First-principles data

Calculations on Ag3 Te3 Y1 in R-3, rhombohedral with r2SCAN+rVV10 yield a shear modulus of 18 GPa and a Young's modulus of 47 GPa.
Calculations on Ti2AuAl in I4/mmm with r2SCAN meta-GGA yield a shear modulus of 61 GPa and a Young's modulus of 159 GPa.
With r2SCAN meta-GGA, we obtain for Al2 Ca1 O4 in P2₁/m, monoclinic a shear modulus of 100 GPa and a Young's modulus of 251 GPa.
Calculations on Na2AgGdBr6 in R-3 with r2SCAN+rVV10 yield a shear modulus of 10 GPa and a Young's modulus of 25 GPa.
Calculations on Pt1 Sc2 Si3 in Fmmm, orthorhombic with r2SCAN meta-GGA yield a shear modulus of 65 GPa and a Young's modulus of 166 GPa.
Calculations on Ag1 Hg1 S1 in C2/m, monoclinic with r2SCAN+rVV10 yield a shear modulus of 8 GPa and a Young's modulus of 22 GPa.
With r2SCAN+rVV10, we obtain for O3 S1 in P2₁/c, monoclinic a shear modulus of 11 GPa and a Young's modulus of 28 GPa.
With r2SCAN meta-GGA, we obtain for Cr1 Rh5 in C2/m, monoclinic a shear modulus of 143 GPa and a Young's modulus of 358 GPa.
With r2SCAN meta-GGA, we obtain for Ba1 Mg1 O4 Si1 in P6₃, hexagonal a shear modulus of 36 GPa and a Young's modulus of 93 GPa.
Calculations on Ir1 La1 O4 in P2₁/c, monoclinic with r2SCAN meta-GGA yield a shear modulus of 35 GPa and a Young's modulus of 96 GPa.
With r2SCAN meta-GGA, we obtain for Al7 In1 La7 Mg1 O24 in P1, triclinic a shear modulus of 96 GPa and a Young's modulus of 245 GPa.
Calculations on N2 Sn1 Zn1 in Pmc2₁, orthorhombic with r2SCAN meta-GGA yield a shear modulus of 71 GPa and a Young's modulus of 184 GPa.